First-principles data

Crystal	Space group	System	Functional	Defect formation energy [eV]
MgZr$_3$	Pmmn	neutral missing magnesium atom, 32-atom cell, Mg-rich	DFT-r2SCAN	2.64